Simulation summary

Compound  Case  Theory  Shortest Si-W bond length between adsorbate and surface [Å]
SiH2(NHtBu)2 adsorbed on bare W(110)  not dissociated, surface concentration 0.67E14 cm-2  rev-vdW-DF2  2.50